First-principles data

crystal & system & theory & remark & result \\
\hline
O-vacancy defect in low-density a-InGaZnO$_{4}$ (5.53 g cm⁻³) & number of atoms: 168, sample index: 3, Fermi level: CBM, reference: ½O$_{2}$ & r2SCAN & a learned potential made the glass; not checked against measurements; corrected for the glass's own relaxation & lowest formation energy plus long-range migration barrier (charge +2) 3.37 eV \\
gas-phase dissociative ionization e⁻ + SiCl2(thf) → SiCl2 + THF⁺ + 2 e⁻ & thf: tetrahydrofuran & B2GP-PLYP-D3(BJ)//ωB97X-D3(BJ) & not checked against measurements & thermochemical threshold energy at 0 K 10.17 eV \\
hydroxylated m-ZrO$_{2}$($\bar{1}$11) at a bridging OH coverage of 4.5 nm⁻² & N atom (in C11H24HfN3; bonded to 2 C and Hf; N-C 1.44 to 1.45 Å, N-Hf 2.04 Å) of reacted HfCp(NMe2)3 (turned into C11H24HfN3 (with H from the slab, on O)), adsorbed at an areal density of 0.75/nm² & PBEsol ΔSCF on r2SCAN+rVV10 geometries & its lab check passed, but had no case like this; other products may be lower & core-level N 1s binding energy (from the vacuum level of the adsorbate-free surface, calibrated to one measured line) 402.62 eV \\
perovskite phase of LaLuO$_{3}$ & epitaxial (001) film, +3% in-plane biaxial strain, P21/m symmetry, axes a$_{pc}$ ≤ b$_{pc}$ & PBEsol & the same calculation in r2SCAN+rVV10 missed its lab check; r2SCAN+rVV10 missed a lab check of how strain shifts anatase's soft mode & soft-mode frequency along a 70 cm-1; soft-mode frequency along b 69 cm-1; soft-mode frequency along c 121 cm-1; soft-mode share of the ionic permittivity along a 0.20; soft-mode share of the ionic permittivity along b 0.36; soft-mode share of the ionic permittivity along c 0.13 \\
amorphous HfO2 with 6.7 OH per nm² & reaction O-H* + HfCp(NMe2)3 → O-Hf(C5H5)(NMe2)2* + HNMe2 (HfCp(NMe2)3 = (cyclopentadienyl)tris(dimethylamido)hafnium) at a full inhibitor layer of butylamine (bound by BuNH2 + OH* → C4H10N* + H2O; 4.2 per nm²), less one molecule per cell,, 1.19 nm² cell & ωB97M-V//r2SCAN+rVV10 & not checked against measurements; a surface atom is drawn up, over an unknown barrier; one patch of a glass that a learned potential made & reaction energy (from the separated reactants to the adsorbed products) -0.22 eV \\
4H-polytype SiC, (000$\bar{1}$) surface with bilayer steps, remaining dangling bonds terminated by H & reaction H2(g) + Cl* → H* + HCl(g) (exchange with a surface group; the two bonds swap partners) at a surface Si atom at a step's edge, neighbouring Si atom carrying H, lateral cell area 2.62 nm² & r2SCAN+rVV10 & not checked against measurements & activation barrier (from the adsorbed state) 2.53 eV; transition-state energy (relative to the separated reactants) 2.49 eV; reverse barrier (from the adsorbed products) 1.75 eV \\
(0001) face of beta-Si$_{3}$N$_{4}$ carrying 6.0 NH$_{2}$ sites and 6.0 NH sites per nm² & band of the rock of CH3 bonded to N (mixed with the antisymmetric deformation of CH3 bonded to N; the highest in wavenumber of 3 such; 2 modes per cell) at the reacting site after the step N-H* + SiMe2(NMe2)2 → N-SiMe(NMe2)2* + CH4, A$_{cell}$ = 1.5 nm² & PBEsol & such values missed their lab check in r2SCAN+rVV10; the product may have lower forms & harmonic wavenumber (intensity-weighted mean) 1260 cm-1 \\
the aqueous cleavage of the Si-C bond of Si(CH3)2(OH)-CH3 (a cluster model of a low-k organosilicate) by acid hydrolysis with H3O⁺ & 3 further explicit waters, etchant at 1 mol/L, dissociative path & DLPNO-CCSD(T)/CBS//B3LYP-D4 plus ωB97M-V/SMD solvation & this method missed its lab check; in ωB97M-V/SMD it lies below a neighboring minimum, so is no barrier from that side; probably too high, as the hydronium must stay beside the bond & Gibbs energy of the second transition state relative to the separated reactants (H transfer, 25 °C) 119.4 kJ/mol \\
short-circuited W(001)/Hf$_{0.5}$Zr$_{0.5}$O$_{2}$(001)/W(001) capacitor with the film in the ferroelectric Pca2_1 phase & 8 cation layers thick, ordered alloy, bcc W strained to match the film, abrupt interfaces, single domain, polarization referenced to cubic fluorite & PBEsol with a finer k-mesh on r2SCAN+rVV10 geometries & the same calculation in r2SCAN+rVV10 missed its lab check; the electrode is strained by up to 5.2%; includes any change in the interface's bonding & change in the electron barrier on polarization switching (pointing away from the electrode minus toward it) -0.19 eV \\
the gas-phase ion-pair formation e⁻ + C2F4 → C2F3⁺ + F⁻ + e⁻ & parent molecule: tetrafluoroethylene & r2SCAN-D4//ωB97X-D3(BJ) & not checked against measurements; a ground state's spin is unsure & thermochemical threshold energy at 0 K 11.72 eV \\
Ca + In system (two neutral atoms in free space) & lowest electronic state found, relative to the separated-atom limit & scalar-relativistic PBE0 & not checked against measurements & interaction energy (1.2 Å apart) 71.02 eV; interaction energy (1.3 Å apart) 49.34 eV; interaction energy (1.4 Å apart) 34.47 eV; interaction energy (1.5 Å apart) 24.18 eV; interaction energy (1.6 Å apart) 17.09 eV; interaction energy (1.8 Å apart) 8.647 eV \\
lone F ad-atom directly on AlN(10$\bar{1}$0), with no layer in between & - & transition-state theory on rev-vdW-DF2 with r2SCAN+rVV10's prefactor & the same calculation in r2SCAN+rVV10 missed its lab check on barriers & rate per path of hopping in the second easiest direction (25 °C) 3.8e-35 s⁻¹; rate per path of hopping in the second easiest direction (100 °C) 1.5e-25 s⁻¹; rate per path of hopping in the second easiest direction (250 °C) 1.4e-14 s⁻¹; rate per path of hopping in the second easiest direction (400 °C) 1.7e-08 s⁻¹ \\
surface reaction CuH(ads) → Cu(ads) + H(ads) on Cu(111) & - & harmonic transition-state theory on rev-vdW-DF2 & this method missed its lab check on barriers & log10 of the forward rate constant in s⁻¹ (200 °C) 12.0; log10 of the forward rate constant in s⁻¹ (300 °C) 12.0; log10 of the forward rate constant in s⁻¹ (400 °C) 12.1; log10 of the backward rate constant in s⁻¹ (300 °C, per site at unit coverages) 10.4 \\
gas-phase DEA reaction PtO(OH)$_{2}$ + e⁻ → Pt(OH)$_{2}$⁻ + O & - & PBE0-D3(BJ)//ωB97X-D3(BJ) & not checked against measurements & thermochemical threshold energy at 0 K 0.62 eV \\
bare Co(0001) versus amorphous SiO2 with 4.1 OH per nm² & initial uptake of HfCl4 after the inhibitor bis(dimethylamino)dimethylsilane (100 Pa; a layer with a one-molecule gap in each cell wherever it stays, which leaves Co(0001) with none), precursor at 10 Pa & transition-state theory on r2SCAN+rVV10 (no better than guessing on published processes) & this method missed its lab check on sticking probabilities; first steps on ideal surfaces, not a film's selectivity; one patch of a glass that a learned potential made; the slab has a lower form; this approach missed its lab check on selectivity; uptake on Co(0001) may be too high; uptake on SiO2 may be too high & log10 of the uptake rate on Co(0001) over that on SiO2 (150 °C) 0.1; log10 of the uptake rate on Co(0001) over that on SiO2 (250 °C) 0.5; log10 of the uptake rate on Co(0001) over that on SiO2 (350 °C) 1.1 \\
TiN(111), with a full layer of NH in the places of the next N versus methylated amorphous SiO2 (a model of SiOCH), with 2.8 Si-CH3 and 1.4 OH per nm² & initial uptake of bis(ethylcyclopentadienyl)ruthenium with no inhibitor, precursor at 10 Pa & transition-state theory on rev-vdW-DF2//r2SCAN+rVV10 (no better than guessing on published processes) & this method missed its lab check on sticking probabilities; first steps on ideal surfaces, not a film's selectivity; one patch of a glass that a learned potential made; the limits are for a further step that takes 1 s or no time; the slab may have a lower form; this approach missed its lab check on selectivity; uptake on NH-covered TiN may be too low; uptake on SiOCH may be too high & lower limit of log10 of the uptake rate on NH-covered TiN over that on SiOCH (150 °C) -11.0; upper limit of log10 of the uptake rate on NH-covered TiN over that on SiOCH (150 °C) -8.1 \\